KNa2Au3SbP [R3m]; DFT (r2SCAN); wavenumber of the lowest-lying optical phonon at the Brillouin zone centre (negative if imaginary) 33.00 cm⁻¹
Ti2NiGa [P4/mmm, no. 123]; MACE-MPA-0 (machine-learned potential); wavenumber of the lowest-lying optical phonon at the Brillouin zone centre (negative if imaginary) 101.8 cm⁻¹
ordered Cd0.8Hg0.2S [R3m, no. 160], at 8 gigapascals; PET-OMat-S (machine-learned potential); wavenumber of the lowest-lying optical phonon at the Brillouin zone centre (negative if imaginary) 16.35 cm⁻¹
Sc5Co4Cu [P4/mmm, no. 123]; DFT (r2SCAN); wavenumber of the lowest-lying optical phonon at the Brillouin zone centre (negative if imaginary) 66.13 cm⁻¹